[ωB97M-V/SMD//B3LYP-D4] second transition state for Si-N bond cleavage in the silicon nitride cluster model Si(NHSiH₃)₃-NH₂ by HF in water, 3 further explicit waters, etchant at 1 mol/L, associative path; at this point: Si-N breaks: WBI of the Si–N bond to the leaving group = 0.12, intrinsic atomic orbital (IAO) charge on the Si center = 1.81 e, leaving N atom charge (IAO) = -0.83 e
[r2SCAN + Boltzmann transport with a constant mean free path] potassium copper arsenide KCu₄As₂ (R3̄m), relaxed using the r2SCAN functional (remark: this method missed its lab check; the mean Hall coefficient's sign depends on the scattering that is assumed; so anisotropic that a polycrystal's value can lie far from the mean; numerically unsure, as it hardly conducts in one direction): low-field Hall coefficient R_0 for H ∥ a at T = 295 K = 16.9 ×10⁻¹⁰ m³/C, low-field ordinary Hall coefficient R_H at 295 K for B ∥ c = 5.12 ×10⁻¹⁰ m³/C, low-field ordinary Hall constant at 295 K, averaged over field directions (positive if hole-like) = 13.0 ×10⁻¹⁰ m³/C
[ωB97M-V//ωB97X-D3(BJ)] gaseous CuCl(PF3), name: chloro(trifluorophosphine)copper: P 3p component of the MO hosting the attached electron after geometry relaxation of the anion = 62 %, F 2p component of the MO hosting the attached electron after geometry relaxation of the anion = 22 %, P 3s component of the MO hosting the attached electron after geometry relaxation of the anion = 5 %, √⟨r²⟩ of the excess-electron orbital at the anion's equilibrium structure = 1.7 angstrom
[LAK on r2SCAN geometries] amorphous InGaZnO4, O atom (neighbours Zn at 1.95 Å (which has 4 O), Zn at 2.04 Å (4 O), In at 2.13 Å (5 O), In at 2.38 Å (6 O); 2.61 Å from the defect) at interstitial H (charge 0; as H on metal; nearest metals Zn at 1.7 Å, In at 1.9 Å, Ga at 2.8 Å, Zn at 2.8 Å and In at 2.9 Å) (remark: a learned potential made the glass; the structure isn't a minimum in HSE06; this form is never the stable one in HSE06): spin-up minus spin-down s-electron count in the atomic PAW sphere = 0.002 electrons, on-site p spin magnetisation within the PAW radius = 0.064 electrons
[transition-state theory with Eckart tunneling on PW6B95-D3(BJ)//ωB97X-D3(BJ)] gas-phase oxidative addition Ru(Me-amd)2(CO) + H2O → RuH(Me-amd)2(OH)(CO), Me-amd: N,N'-dimethylacetamidinate (remark: the same calculation in ωB97M-V missed its lab check on rates; part of the path wasn't followed, so the barrier may be higher; may be far slower at low pressure): log₁₀[k_∞(100 °C)/(cm³ molec⁻¹ s⁻¹)] = -27.6, log₁₀[k_∞(200 °C)/(cm³ molec⁻¹ s⁻¹)] = -24.7, log₁₀[k_∞(300 °C)/(cm³ molec⁻¹ s⁻¹)] = -22.8, log₁₀[k_∞(400 °C)/(cm³ molec⁻¹ s⁻¹)] = -21.3
[r2SCAN-D4//PBE0-D3(BJ)] gas-phase reaction PdCl2 → PdCl + Cl (remark: not checked against measurements; spin-orbit coupling is treated only roughly; the program warned about an electronic state): reaction enthalpy for bond cleavage at 298 K = 266.1 kJ mol⁻¹
[optB88-vdW//rev-vdW-DF2] MoOCl₄(ads) → MoCl₄(ads) + O(ads) on Si-terminated Mo₅Si₃(110) (remark: the same calculation in rev-vdW-DF2 missed its lab check; it probably has a faster way to split; further bonds break past the saddle): intrinsic activation energy of the surface step, from the adsorbed reactant = 0.31 eV, apparent activation energy relative to the gas-phase reactant = -3.08 eV
[scalar-relativistic PBE0] an isolated pair of neutral Nb and Ta atoms, lowest electronic state found, head-on collision, by centre-of-mass energy (remark: not checked against measurements): distance of closest approach r_0 at E = 300 eV = 0.932 angstrom, distance of closest approach r_0 at E = 1000 eV = 0.702 angstrom, distance of closest approach r_0 at E = 3000 eV = 0.518 angstrom
[r2SCAN+rVV10] wz-AlN with a cation-site Cr concentration of 16.7%, zero stress, one Al₄₀Cr₈N₄₈ special quasirandom structure (SQS) (remark: the gap is narrow, which makes responses unsure): c-axis longitudinal speed of sound under open-circuit conditions = 9.34 km s⁻¹
[HSE06-D3(BJ)//r2SCAN+rVV10 with a ωB97M-V cluster correction] otherwise H-saturated Si(001)(2×1) containing rebonded SB steps, reaction GeH4(g) → GeH3* + H* (dissociative adsorption) at the two atoms of the upper terrace's last dimer (bare Si and bare Si), 4.73 nm² supercell (remark: not checked against measurements): reactant adsorption energy (negative if bound) = -0.25 eV, reaction energy from separated reactants to product = -2.50 eV
[r2SCAN on HSE06 geometries] β-Si₃N₄, substitutional Pt impurity at the Si site (PtSi), charge +1, spin 1/2, about Cs symmetry, nucleus: Pt with 4 N at 1.84 to 2.00 Å, part of the defect and with the most spin (remark: transition-metal guests' couplings missed their lab check; much of the isotropic part may be the PAW potential's error; the orbital term is left out, and may be large; in a test radical the isotropic part was over 25% off the all-electron value): isotropic ¹⁹⁵Pt hyperfine coupling constant A_iso = -616 MHz
[r2SCAN+rVV10] tetragonal (P42/nmc) Hf0.5Zr0.5O2 with Si on 6.25% of the cation sites, clamped to the polar phase's (111) plane at -2% biaxial strain, in its own lowest orientation, one quasi-random Hf15Zr15Si2O64 cell (remark: the tetragonal cell is distorted, and is tetragonal only on average): mean Bader net atomic charge on silicon = 3.31 e, mean Bader net atomic charge on hafnium = 2.73 e, mean Bader net atomic charge on zirconium = 2.69 e, mean Bader net atomic charge on oxygen = -1.38 e
[DFT (r2SCAN)] monoclinic ZrO2 (P21/c), Bi on Zr's site, charge +1, atom: O with 1 Bi at 2.14 Å and 3 Zr at 2.21 to 2.31 Å, 2.1 Å from the defect: ground-state partial charge on oxygen from Bader analysis = -1.25 e, Δq_Bader(O) relative to the pristine bulk = 0.11 e
[HSE06 on r2SCAN+rVV10 geometries] wz-GaN with a cation-site Gd concentration of 8.33%, (0001) film, ε_xx = ε_yy = +3%, single SQS cell (Ga₄₄Gd₄N₄₈), lowest unconstrained switching pathway found, 48 f.u. switched (remark: not checked against measurements): switching barrier E_b = 80.8 meV per formula unit
[rev-vdW-DF2//r2SCAN+rVV10] SnCl₄ adsorbed on the α-quartz SiO₂ (0001) surface (9.7 geminal silanols nm⁻²), adsorbed without dissociation, 0.70/nm² (remark: the same calculation in r2SCAN+rVV10 missed its lab check): binding energy to the surface (negative if bound) = -0.44 eV
[a collision-limit estimate on PBE0-D3(BJ)] the gas-phase reaction ZnCl2(NH3) → ZnCl2 + NH3 (remark: not checked against measurements): log10 of an upper bound on the high-pressure rate constant in s⁻¹ at 200 °C = 5.9, log10 of an upper bound on the high-pressure rate constant in s⁻¹ at 300 °C = 7.6, log10 of an upper bound on the high-pressure rate constant in s⁻¹ at 400 °C = 8.7